## BeMg2CdTe4 (Cm)
r2SCAN-L results
BeCd3Te4–BeMg3Te4 mixing energy (Cm endmembers as reference): 2.896 meV per atom